Crystal	System	Functional	Remark	Result
HfO2 (monoclinic, (001) orientation) on SiO2 (amorphous)	Si atom (bonded to 3 O at 1.62 to 1.66 Å and 1 Si at 2.36 Å; 1.6 Å from the defect's centre; 2.9 Å into the amorphous SiO2 from the interface) at an O vacancy (charge 0; 2.0 Å into the amorphous SiO2 from the interface) in a stack	PBEsol ΔSCF on HSE06 geometries	atoms' shifts narrowly missed their lab check; one small model of the interface; the frozen core made Si's shifts 12% too large in test molecules	Si 2p chemical shift relative to the same atom in the absence of the defect -1.01 eV; initial-state Si 2p binding energy shift relative to the same atom in the defect-free structure -0.49 eV; Si 2p ΔBE, final-state part (with defect minus without, same atom) -0.52 eV
Si(001)–Si4O5N2 interface	Si atom (bonded to 1 N at 1.74 Å and 3 Si at 2.34 to 2.51 Å; bonded to the added N; 1.1 Å into the Si from the interface) at an O vacancy with added NH (charge 0; 0.2 Å into the amorphous Si4O5N2 from the interface) in a stack	r2SCAN ΔSCF on HSE06 geometries	atoms' shifts narrowly missed their lab check; one small model of the interface; the frozen core made Si's shifts 12% too large in test molecules	Si 2p binding energy shift with respect to the average in the interior of defect-free silicon 0.63 eV
TiN(001)/amorphous SiO2/TiN(001) with an excess of 1.7 O atoms nm⁻²	Si atom (bonded to 2 O at 1.63 to 1.70 Å and 2 N at 1.64 to 1.76 Å; bonded to the added N; 2.1 Å into the amorphous SiO2 from the electrode's outer plane) at N on O's site (1.9 Å into the amorphous SiO2 from the electrode's outer plane) in a stack	LAK ΔSCF on r2SCAN geometries	atoms' shifts narrowly missed their lab check; one small model of the interface; the frozen core made Si's shifts 12% too large in test molecules	Si 2p chemical shift relative to the same atom in the absence of the defect -1.05 eV
amorphous SiO2 on monolayer MoS2	Si atom (bonded to 3 O at 1.61 to 1.65 Å and 1 Si at 2.43 Å; 1.4 Å from the defect's centre; 7.1 Å into the amorphous SiO2 from the other interface) at an O vacancy (charge 0; 7.6 Å into the amorphous SiO2 from the interface) in a stack	PBEsol ΔSCF on HSE06+D3(BJ) geometries	atoms' shifts narrowly missed their lab check; one small model of the interface; the frozen core made Si's shifts 12% too large in test molecules	Si 2p chemical shift relative to the same atom in the absence of the defect -0.65 eV; initial-state Si 2p binding energy shift relative to the same atom in the defect-free structure -0.15 eV; Si 2p ΔBE, final-state part (with defect minus without, same atom) -0.50 eV